{"formula": "Mg2Ba4Sb3As", "sg": "Cm", "xc": "DFT (r2SCAN)", "mean distance from the Ba site to its first shell of neighbours [Å]": 3.551}